formula, symmetry, case, method, result, experiment
(0 1 0) SiO2 surface, Cc, 4.4 Å thick film, r²SCAN, γ_surf 0.66 J m⁻², SiO2 (amorphous): mean surface energy 0.27 J/m² (surface enthalpy)
BaGaSn4, P3m1, -, PBEsol, formation energy per atom -0.34 eV/atom, -
Mg5AlZn2, Amm2, -, SevenNet-l3i5 (machine-learned potential), mean atomic volume 19.5 Å^3/atom, -
Pt3SeS5, P3m1, -, rev-vdW-DF2, formation energy per atom -0.46 eV/atom, -